[DFT (PBEsol)] trigonal InAl5As6 (P3m1, no. 156): mean electron effective mass = 0.32 m_e
[DFT-LDA] SnBiSbTe4, sheet, +3% uniaxial strain in its plane, at right angles to a shortest lattice vector, other dimensions held: mean electron effective mass = 0.10 m_e
[DFT (PBE)] double perovskite Ca2TiSiO6, +1.5% biaxial strain in the (001) plane: mean electron effective mass = 1.02 m_e
[GLLB-SC] monoclinic H4SnN2F2 (C2/m, no. 12), +1.5% shear strain between [001] and [010]: mean electron effective mass = 0.47 m_e
[mBJ] α-quartz GeO2 (P3221, no. 154): mean electron effective mass = 0.53 m_e
[DFT (PBE)] rhombohedral SrMgBr4 (R-3m, no. 166): mean electron effective mass = 0.31 m_e
[GLLB-SC] Li3Bi (P63/mmc), -2.4% uniaxial strain along [0001], other dimensions held: mean electron effective mass = 0.29 m_e
[DFT (PBEsol)] monoclinic ordered Ge0.75Si0.25O2 (C2/m, no. 12), -1.6% uniaxial strain along [001]: mean electron effective mass = 0.28 m_e
[DFT (PBE)] Na2CoSnO4 (C2/m), +2% biaxial strain in the (001) plane (remark: doubtful: the gap is so narrow that the bands may be inverted): mean electron effective mass = 0.68 m_e
[DFT (PBE)] tetragonal ordered Cs0.5Li0.5NbO3 (P4/mmm, no. 123) (remark: doubtful): mean electron effective mass = 0.40 m_e
[PW91] Ba2TiPbO6 (Amm2): mean electron effective mass = 0.56 m_e
[DFT (PBEsol)] Ba2AlTaO6 (P4/mmm), +5.4% shear strain between [100] and [001] (remark: doubtful): mean electron effective mass = 0.39 m_e
[DFT (PBE)] tetragonal ordered AlAs0.5Sb0.5 (P-4m2, no. 115): mean electron effective mass = 0.11 m_e
[r2SCAN meta-GGA] hexagonal LiCuS (P63/mmc, no. 194): mean electron effective mass = 0.21 m_e
[optB88-vdW] monoclinic ordered SnS0.25Se0.5Te0.25 (Pm, no. 6): mean electron effective mass = 0.40 m_e
[DFT-LDA] rhombohedral ordered In0.5Ga0.5Se0.5Te0.5 (R3m, no. 160): mean electron effective mass = 0.06 m_e
[DFT (PBEsol)] tetragonal KLaSn2O6 (P4/mmm, no. 123), +1.5% uniaxial strain along [001]: mean electron effective mass = 0.20 m_e
[PBE+D3(BJ)] trigonal MgCd2Zn3O6 (P3m1, no. 156), +1% biaxial strain in the (0001) plane (remark: doubtful: the gap is so narrow that the bands may be inverted): mean electron effective mass = 0.12 m_e
[DFT (PBE)] MnI2, sheet (remark: doubtful): mean electron effective mass = 0.94 m_e
[PW91] rhombohedral SrBi2SnO6 (R32, no. 155): mean electron effective mass = 0.59 m_e
[DFT (PBEsol)] double perovskite MgLa2TiO6, -0.8% uniaxial strain along [100]: mean electron effective mass = 2.00 m_e
[r2SCAN meta-GGA] monoclinic ordered InTe0.125Se0.125S0.75 (Cm, no. 8), -1% biaxial strain in the (010) plane: mean electron effective mass = 0.39 m_e
[PBE+D3(BJ)] monoclinic ordered Hf0.5Zr0.5Cl4 (P2, no. 3) (remark: doubtful): mean electron effective mass = 6.51 m_e
[DFT-LDA] monoclinic ZrSiN2O (Cm, no. 8): mean electron effective mass = 1.12 m_e
[DFT (PBEsol)] orthorhombic GeSi2O6 (C222, no. 21), at 12 GPa: mean electron effective mass = 0.55 m_e
[DFT-LDA] cubic AlB3P4 (P-43m, no. 215): mean electron effective mass = 0.33 m_e
[DFT (PBEsol)] CdS (P63mc), on the lattice of CdSe: mean electron effective mass = 0.10 m_e; vs experiment: unstrained CdS (wurtzite, P63mc): electron mass 0.21 m_e (300 K)
[DFT-LDA] half-Heusler TaFeSb: mean electron effective mass = 0.33 m_e
[DFT (PBEsol)] ScInN2 (R-3m): mean electron effective mass = 0.41 m_e
[LDA+U] orthorhombic TeSnO4 (Cmmm, no. 65): mean electron effective mass = 0.44 m_e
[r2SCAN meta-GGA] trigonal YInAlN3 (P3m1, no. 156), -2% biaxial strain in the (0001) plane: mean electron effective mass = 0.46 m_e
[r2SCAN meta-GGA] YScB2N4 (Cm) (remark: doubtful): mean electron effective mass = 0.93 m_e